[PBE+D4] Zn2SiO4 (Fd-3m) (remark: doubtful: it includes the strain energy of another functional's geometry): relative energy vs. the Pbam polymorph = -56.78 meV per atom
[WC] orthorhombic Ta2O5 (Cmmm) (remark: doubtful: it includes the strain energy of another functional's geometry): relative energy vs. the Pbam polymorph = -93.26 meV per atom